{"formula": "phosphosilicate glass (PSG) with P:Si = 1:8 (Si32P4O74 model)", "case": "reaction Si-O + HBr → Si-Br + H-O of one molecule with one Si-O bond, at one 1.61 Å bond picked as typical, with the attacked Si bonded to 4 O, and the leaving O to 2 Si at an angle of 158° to the bond, with the molecule beside it, before it reacts", "xc": "r2SCAN+rVV10", "remark": "the glass is a bond-switching model", "distance between the attacked Si and the leaving O [Å]": 1.61, "Si···Br separation of the attacked centre and the guest molecule's Br [Å]": 3.99, "Br(molecule)–H(transferred) distance [Å]": 1.44, "distance between the leaving-group oxygen and the transferring hydrogen [Å]": 3.97}
{"formula": "Si42C10O64 model of amorphous silicon oxycarbide containing 9 at.% carbon and no hydrogen", "case": "reaction Si-O + H2 → Si-H + H-O of one molecule with one Si-O bond, at one 1.7 Å bond picked for a low transition state, with the attacked Si bonded to 3 O and 1 C, and the leaving O to 2 Si at an angle of 125° to the bond, with the molecule beside it, before it reacts", "xc": "r2SCAN+rVV10", "remark": "the glass is a bond-switching model", "distance between the attacked Si and the leaving O [Å]": 1.70, "distance between the attacked Si and the attacking H of the molecule [Å]": 3.77, "H–H separation between the attacking and transferring atoms of the molecule [Å]": 0.75, "distance between the leaving-group oxygen and the transferring hydrogen [Å]": 2.96}
{"formula": "SiO2 (amorphous)", "case": "reaction Si-O + H2 → Si-H + H-O of one molecule with one Si-O bond, at one 1.64 Å bond picked for a low product, with the attacked Si bonded to 4 O, and the leaving O to 2 Si at an angle of 157° to the bond, with the molecule beside it, before it reacts", "xc": "r2SCAN+rVV10", "remark": "a learned potential made the glass", "distance between the attacked Si and the leaving O [Å]": 1.64, "distance between the attacked Si and the attacking H of the molecule [Å]": 2.85, "H–H separation between the attacking and transferring atoms of the molecule [Å]": 0.74, "distance between the leaving-group oxygen and the transferring hydrogen [Å]": 3.17}
{"formula": "OH-containing amorphous SiO2 (OH/Si molar ratio 1/6, cell composition Si36O75H6)", "case": "reaction Si-O + NH3 → Si-NH2 + H-O of one molecule with one Si-O bond, at one 1.62 Å bond picked for a low product, with the attacked Si bonded to 4 O, and the leaving O to 2 Si at an angle of 152° to the bond, in the product", "xc": "r2SCAN+rVV10", "remark": "the glass is a bond-switching model", "distance between the attacked Si and the leaving O [Å]": 3.78, "Si···N separation of the attacked centre and the guest molecule's N [Å]": 1.72, "N(molecule)–H(transferred) distance [Å]": 1.59, "distance between the leaving-group oxygen and the transferring hydrogen [Å]": 1.02}
{"formula": "MgSiO3 (amorphous)", "case": "reaction Si-O + NH3 → Si-NH2 + H-O of one molecule with one Si-O bond, at one 1.65 Å bond picked for a low transition state, with the attacked Si bonded to 4 O, and the leaving O to 1 Si and 2 Mg at angles of 93° and 113° to the bond, with the molecule beside it, before it reacts", "xc": "r2SCAN+rVV10", "remark": "a learned potential made the glass; other bonds change too", "distance between the attacked Si and the leaving O [Å]": 1.66, "Si···N separation of the attacked centre and the guest molecule's N [Å]": 3.40, "N(molecule)–H(transferred) distance [Å]": 1.02, "distance between the leaving-group oxygen and the transferring hydrogen [Å]": 3.26}
{"formula": "amorphous SiOₓ with x = 1.75 (modelled as Si40O70)", "case": "reaction Si-O + HF → Si-F + H-O of one molecule with one Si-O bond, at one 1.63 Å bond picked as typical, with the attacked Si bonded to 3 O and 1 Si, and the leaving O to 2 Si at an angle of 147° to the bond, in the product", "xc": "r2SCAN+rVV10", "remark": "the glass is a bond-switching model; the attacked bond doesn't fully break", "distance between the attacked Si and the leaving O [Å]": 1.81, "Si···F separation of the attacked centre and the guest molecule's F [Å]": 1.71, "F(molecule)–H(transferred) distance [Å]": 3.33, "distance between the leaving-group oxygen and the transferring hydrogen [Å]": 1.00}
{"formula": "Si22C22O33H66 supercell representing low-k OSG (SiCOH) with one terminal methyl per Si", "case": "reaction Si-O + HBr → Si-Br + H-O of one molecule with one Si-O bond, at one 1.63 Å bond picked as typical, with the attacked Si bonded to 3 O and 1 C, and the leaving O to 2 Si at an angle of 133° to the bond, with the molecule beside it, before it reacts", "xc": "r2SCAN+rVV10", "remark": "the glass is a bond-switching model", "distance between the attacked Si and the leaving O [Å]": 1.64, "Si···Br separation of the attacked centre and the guest molecule's Br [Å]": 3.89, "Br(molecule)–H(transferred) distance [Å]": 1.45, "distance between the leaving-group oxygen and the transferring hydrogen [Å]": 1.87}
{"formula": "amorphous Al2SiO5", "case": "reaction Si-O + HF → Si-F + H-O of one molecule with one Si-O bond, at one 1.7 Å bond picked as typical, with the attacked Si bonded to 4 O, and the leaving O to 2 Si and 1 Al at angles of 92° and 139° to the bond, with the molecule beside it, before it reacts", "xc": "r2SCAN+rVV10", "remark": "a learned potential made the glass; other bonds change too", "distance between the attacked Si and the leaving O [Å]": 1.67, "Si···F separation of the attacked centre and the guest molecule's F [Å]": 4.43, "F(molecule)–H(transferred) distance [Å]": 1.06, "distance between the leaving-group oxygen and the transferring hydrogen [Å]": 4.06}
{"formula": "Si32C16O48H32 model of organosilicate glass (SiCOH) in which one bridge in four is CH2", "case": "reaction Si-O + H2O → Si-OH + H-O of one molecule with one Si-O bond, at one 1.63 Å bond picked for a low transition state, with the attacked Si bonded to 4 O, and the leaving O to 2 Si at an angle of 134° to the bond, with the molecule beside it, before it reacts", "xc": "r2SCAN+rVV10", "remark": "the glass is a bond-switching model", "distance between the attacked Si and the leaving O [Å]": 1.63, "Si···O separation of the attacked centre and the guest molecule's O [Å]": 4.08, "O(molecule)–H(transferred) distance [Å]": 0.97, "distance between the leaving-group oxygen and the transferring hydrogen [Å]": 2.73}
{"formula": "porous organosilicate glass (SiCOH) with a CH3:Si ratio of 2:3 (Si27C18O45H54 model)", "case": "reaction Si-O + HF → Si-F + H-O of one molecule with one Si-O bond, at one 1.62 Å bond picked for a low transition state, with the attacked Si bonded to 3 O and 1 C, and the leaving O to 2 Si at an angle of 136° to the bond, with the molecule beside it, before it reacts", "xc": "r2SCAN+rVV10", "remark": "the glass is a bond-switching model", "distance between the attacked Si and the leaving O [Å]": 1.65, "Si···F separation of the attacked centre and the guest molecule's F [Å]": 3.43, "F(molecule)–H(transferred) distance [Å]": 0.96, "distance between the leaving-group oxygen and the transferring hydrogen [Å]": 1.63}
{"formula": "Si2N2O (amorphous)", "case": "reaction Si-O + H2O → Si-OH + H-O of one molecule with one Si-O bond, at one 1.64 Å bond picked as typical, with the attacked Si bonded to 1 O and 3 N, and the leaving O to 2 Si at an angle of 114° to the bond, with the molecule beside it, before it reacts", "xc": "r2SCAN+rVV10", "remark": "a learned potential made the glass; other bonds change too", "distance between the attacked Si and the leaving O [Å]": 1.63, "Si···O separation of the attacked centre and the guest molecule's O [Å]": 3.08, "O(molecule)–H(transferred) distance [Å]": 0.99, "distance between the leaving-group oxygen and the transferring hydrogen [Å]": 2.50}
{"formula": "a-SiOCN containing 11 at.% H (Si40O40N18C10H14 cell)", "case": "reaction Si-O + HF → Si-F + H-O of one molecule with one Si-O bond, at one 1.64 Å bond picked for a low product, with the attacked Si bonded to 3 O and 1 C, and the leaving O to 2 Si at an angle of 144° to the bond, in the product", "xc": "r2SCAN+rVV10", "remark": "the glass is a bond-switching model", "distance between the attacked Si and the leaving O [Å]": 3.37, "Si···F separation of the attacked centre and the guest molecule's F [Å]": 1.61, "F(molecule)–H(transferred) distance [Å]": 2.20, "distance between the leaving-group oxygen and the transferring hydrogen [Å]": 0.96}
{"formula": "boron-doped amorphous silica (4 B per 15 Si, Si30B8O72 supercell)", "case": "reaction Si-O + HF → Si-F + H-O of one molecule with one Si-O bond, at one 1.63 Å bond picked as typical, with the attacked Si bonded to 4 O, and the leaving O to 2 Si at an angle of 124° to the bond, with the molecule beside it, before it reacts", "xc": "r2SCAN+rVV10", "remark": "the glass is a bond-switching model", "distance between the attacked Si and the leaving O [Å]": 1.63, "Si···F separation of the attacked centre and the guest molecule's F [Å]": 5.05, "F(molecule)–H(transferred) distance [Å]": 0.95, "distance between the leaving-group oxygen and the transferring hydrogen [Å]": 3.17}
{"formula": "amorphous Y2Si2O7", "case": "reaction Si-O + H2O → Si-OH + H-O of one molecule with one Si-O bond, at one 1.64 Å bond picked as typical, with the attacked Si bonded to 4 O, and the leaving O to 1 Si and 2 Y at angles of 97° and 124° to the bond, with the molecule beside it, before it reacts", "xc": "r2SCAN+rVV10", "remark": "a learned potential made the glass; other bonds change too", "distance between the attacked Si and the leaving O [Å]": 1.67, "Si···O separation of the attacked centre and the guest molecule's O [Å]": 3.30, "O(molecule)–H(transferred) distance [Å]": 1.01, "distance between the leaving-group oxygen and the transferring hydrogen [Å]": 1.48}
{"formula": "amorphous Si4O5N2", "case": "reaction Si-O + H2O → Si-OH + H-O of one molecule with one Si-O bond, at one 1.62 Å bond picked as typical, with the attacked Si bonded to 4 O, and the leaving O to 2 Si at an angle of 128° to the bond, in the product", "xc": "r2SCAN+rVV10", "remark": "a learned potential made the glass; other bonds change too", "distance between the attacked Si and the leaving O [Å]": 3.26, "Si···O separation of the attacked centre and the guest molecule's O [Å]": 1.66, "O(molecule)–H(transferred) distance [Å]": 2.34, "distance between the leaving-group oxygen and the transferring hydrogen [Å]": 0.96}
{"formula": "amorphous SiO_x (x = 1.5) in a supercell of composition Si44O66", "case": "reaction Si-O + H2O → Si-OH + H-O of one molecule with one Si-O bond, at one 1.63 Å bond picked as typical, with the attacked Si bonded to 4 O, and the leaving O to 2 Si at an angle of 156° to the bond, in the product", "xc": "r2SCAN+rVV10", "remark": "the glass is a bond-switching model", "distance between the attacked Si and the leaving O [Å]": 3.10, "Si···O separation of the attacked centre and the guest molecule's O [Å]": 1.63, "O(molecule)–H(transferred) distance [Å]": 2.22, "distance between the leaving-group oxygen and the transferring hydrogen [Å]": 0.97}
{"formula": "organosilicate glass (SiCOH) with CH3/Si = 1/3 (Si30C10O55H30 model)", "case": "reaction Si-O + H2O → Si-OH + H-O of one molecule with one Si-O bond, at one 1.6 Å bond picked as typical, with the attacked Si bonded to 4 O, and the leaving O to 2 Si at an angle of 145° to the bond, with the molecule beside it, before it reacts", "xc": "r2SCAN+rVV10", "remark": "the glass is a bond-switching model", "distance between the attacked Si and the leaving O [Å]": 1.60, "Si···O separation of the attacked centre and the guest molecule's O [Å]": 4.93, "O(molecule)–H(transferred) distance [Å]": 0.97, "distance between the leaving-group oxygen and the transferring hydrogen [Å]": 3.99}
{"formula": "BPSG dielectric containing three boron and two phosphorus atoms per 14 silicon atoms (represented by Si28B6P4O75)", "case": "reaction Si-O + H2 → Si-H + H-O of one molecule with one Si-O bond, at one 1.6 Å bond picked for a low transition state, with the attacked Si bonded to 4 O, and the leaving O to 2 Si at an angle of 149° to the bond, with the molecule beside it, before it reacts", "xc": "r2SCAN+rVV10", "remark": "the glass is a bond-switching model", "distance between the attacked Si and the leaving O [Å]": 1.60, "distance between the attacked Si and the attacking H of the molecule [Å]": 4.92, "H–H separation between the attacking and transferring atoms of the molecule [Å]": 0.74, "distance between the leaving-group oxygen and the transferring hydrogen [Å]": 3.32}